crystal & system & theory & remark & result \\
\hline
the reaction Al(N(CH3)2)(CH3)2* → Al(CH3)2* + N(CH3)2* on Al-terminated D023-ZrAl3(110) & - & rev-vdW-DF2 & this method missed its lab check & barrier height from the adsorbed reactant to the transition state 0.96 eV; apparent activation energy relative to the gas-phase reactant -1.02 eV \\
the aqueous cleavage of the Si-Ge bond of SiH2(GeH3)-GeH3 (a cluster model of SiGe) by HF with H3O⁺ & 3 further explicit waters, etchant at 1 mol/L, its parts already together, associative path & ωB97M-V/C-PCM//B3LYP-D4 & this method missed its lab check & complexation free energy at 25 °C (reactant complex minus separated reactants) 47.7 kJ mol⁻¹; ΔG(INT1, adduct) at 25 °C relative to separated reactants 144.8 kJ mol⁻¹; Gibbs free energy change at 25 °C from the separated reactants to the second intermediate, with the bond broken and a new group bonded to the central atom 161.9 kJ mol⁻¹; relative free energy of the product complex (PC) at 25 °C, with the sum of the isolated reactants set to zero -22.9 kJ mol⁻¹ \\
amorphous In-Zn-O with In:Zn = 1:3 & O atom (neighbours Zn at 1.88 Å (which has 4 O), Zn at 1.95 Å (4 O), Zn at 1.96 Å (4 O)), quenched sample no. 5, free of defects, convolved with a 1 eV broadening function, energies calibrated on the observed peak of ZnO & LAK with a full core hole on r2SCAN geometries & such values missed their lab check; a learned potential made the glass & O K-edge XANES onset energy at σ = 0.25 Mb 531.39 eV; center of gravity of the O K-edge absorption from 528 to 548 eV 538.32 eV; 1st peak energy in O K-XANES (of 3 peaks) 534.8 eV; position of the 2nd of 3 oxygen K-edge absorption peaks 539.6 eV; oxygen K-edge NEXAFS peak position (3rd peak out of 3) 543.0 eV \\
Sr single atom on defective free-standing 1H-WS$_2$ monolayer with a seven-atom vacancy (1 W + its 6 S neighbours) & - & r2SCAN+rVV10 & this method missed its lab check; the empty opening is metastable & adsorption energy at the most stable site, relative to the isolated atom (positive = bound) 5.77 eV; energy at the top of the pass-through barrier, relative to the atom far from the sheet -4.81 eV; ΔE at the most stable site vs. bulk Sr -3.80 eV; energy relative to bulk Sr at the transition state for passing through -2.83 eV; energy relative to an adatom on the pristine sheet at its deepest site -4.52 eV; energy at the through-sheet saddle point with respect to an adatom on the defect-free sheet -3.55 eV \\
single S atom on free-standing 1H-WSe$_2$ (monolayer), two Se vacancies, one per face, at the shortest possible distance & - & HSE06-D3(BJ) on r2SCAN+rVV10 geometries & r2SCAN+rVV10 missed the one such barrier measured; bonds of the sheet break open; only between two bound sites, not for getting free; assumes that the spin changes freely; leaving the opening costs more; partly strain, at r2SCAN+rVV10's lattice constant & energy barrier for passing through the sheet from the landing site 1.98 eV \\
a-GeSe$_2$ & one H2 molecule, diffusion bottleneck in a single cell, its center 2.21 Å from the closest atom of the guest-free glass, closest contact d(H–Se) = 2.72 Å & rev-vdW-DF2 on r2SCAN+rVV10 geometries & not checked against measurements; a learned potential made the glass & E$_{TS}$ − E$_{gas}$ for permeation (TS: highest point of the easiest path through the glass, gas: free-gas reference state) 0.37 eV; migration barrier from the lowest-energy site to the highest saddle point on the most favorable path through the glass 0.49 eV \\
amorphous In-Ga-Zn oxide (In:Ga:Zn = 5:1:3) & O atom (bonded to 2 In and 2 Zn; 2.40 Å from the defect) at interstitial H (charge -1; as H on metal; nearest metals Zn at 1.7 Å, In at 1.9 Å, Zn at 2.6 Å, In at 3.2 Å and In at 3.3 Å) & r2SCAN & not checked against measurements; a learned potential made the glass; usually not the lowest form at this charge; includes a lasting rearrangement of the glass; without the cell's charged background, about 0.2 eV higher per unit of positive charge; with the core hole its sign may differ & initial-state chemical shift of the O 1s binding energy from its mean in the defect-free film 0.03 eV; ΔE$_B$(O 1s, initial state) with respect to the same site in the defect-free cell -0.39 eV \\
*CH$_3$CH$_2$OH → *CH$_3$CH$_2$O + *H on CH$_2$CHCH$_2$*-precovered Mo(110), 2.7 CH$_2$CHCH$_2$* nm⁻² & cell cross-section 1.12 nm^2 & optB88-vdW//rev-vdW-DF2 & the same calculation in rev-vdW-DF2 missed its lab check on clean surfaces' barriers; any barrier to entering the layer is left out & apparent activation energy relative to the gas-phase reactant -0.51 eV \\